Computed values

LaCoAs3 in C2/m by DFT (PBEsol) -> magnetic moment per atom 0.10 μB/atom
hexagonal FeSe in P63/mmc by HSE03 -> magnetic moment per atom 1.97 μB/atom
VSnS$_2$Se$_2$ in P3m1, +1.6% biaxial strain in the (0001) plane by r2SCAN+rVV10 -> magnetic moment per atom 0.17 μB/atom
NiSi in Pm$\bar{3}$m, on the lattice of NiAl by DFT (PBE) -> magnetic moment per atom 0.00 μB/atom
Mn2SnS4 in Cmmm, -1.2% biaxial strain in the (001) plane by DFT (r2SCAN) -> magnetic moment per atom 0.00 μB/atom
InNi$_3$ in Cmmm, on the lattice of PdNi3 by DFT (PBE) -> magnetic moment per atom 0.09 μB/atom
AgInFe$_2$Te$_4$ in I$\bar{4}$2m, +0.75% biaxial strain in the (001) plane by DFT (PBEsol) -> magnetic moment per atom 0.00 μB/atom
CsCl-type FeCo by DFT (r2SCAN) -> magnetic moment per atom 2.41 μB/atom [observed: saturation moment per atom = 2.5 μB (ordered CsCl type, 298 K, atomically ordered, approximate value)]